At the HSE06 level, iron substituting for cobalt (Fe_Co) in tetragonal CaCoGe2Ni (No. 119) (on 1 of 5 sublattice sites) shows a density of electronic states g(E) within roughly 0.4 eV on either side of the Fermi level of 0.309 states/eV per atom, a spin polarization P close to the Fermi level of 15.70 %, a M_tot per cell of 10.31 Bohr magnetons and a maximum atom-resolved spin moment of 3.222 Bohr magnetons. At the PBEsol level, Ru3AuAl4 (Pmmm) shows a density of electronic states g(E) within roughly 0.4 eV on either side of the Fermi level of 0.290 states/eV per atom.